Calculated properties

1. (010)-oriented σ-nickel pyrophosphate surface, thickness t = 4.9 Å: BEEF-vdW (remark: not the ground state) ionization energy 7.04 eV